Computed values

HSE06 (relaxed in HSE06) gives interstitial O in amorphous In-Ga oxide (In:Ga = 3:1) (at a site where it rests at charge 0 as a peroxide ion, with O bonded to Ga at 2.04 Å, In at 2.14 Å, and O bonded to In at 2.16 Å, In at 2.32 Å, In at 2.40 Å) (remark: a learned potential made the glass; not checked against measurements, and a related check on crystals missed; one site in one model) an E_c − ε(0/-1) of -0.05 eV, an E_c − ε(-1/-2) of 1.04 eV, an ε(0/-2) − E_v of 1.83 eV, an ε(0/-1) − E_v of 2.37 eV and an ε(-1/-2) − E_v of 1.29 eV.
HISS gives one N atom replacing one O atom in amorphous In-Ga oxide (In:Ga atomic ratio 1:2) (at the oxygen site whose three bonds to gallium measured 1.87, 1.88 and 2.04 Å before defect formation) (remark: a learned potential made the glass; not checked against measurements, and a related check on crystals missed; a single hole may be bound too weakly; one site in one model) an E_c − ε(+1/0) of 1.24 eV, an E_c − ε(0/-1) of 1.14 eV, an ε(+1/0) − E_v of 2.71 eV and an ε(0/-1) − E_v of 2.81 eV.
HSE06 (relaxed in HSE06) predicts that one N atom replacing one O atom in amorphous Ga-Zn oxide (Ga:Zn atomic ratio 1:5) (O site originally coordinated by Ga (1.80 Å) and two Zn (1.89 and 1.98 Å)) (remark: a learned potential made the glass; not checked against measurements, and a related check on crystals missed; one site in one model) has an E_c − ε(+1/0) of 1.47 eV, an E_c − ε(0/-1) of 0.25 eV, an ε(+1/-1) − E_v of 1.67 eV, an ε(+1/0) − E_v of 1.06 eV and an ε(0/-1) − E_v of 2.28 eV.
HISS predicts that an interstitial O2 molecule in a-InGaO with In:Ga = 2:1 (site bordering a void, molecular O2 with S = 1 for q = 0, O–In bond length 2.62 Å, other O without metal bonds) (remark: a learned potential made the glass; not checked against measurements, and a related check on crystals missed; one site in one model) has an E_c − ε(0/-2) of 0.83 eV, an E_c − ε(0/-1) of 1.03 eV and an E_c − ε(-1/-2) of 0.63 eV.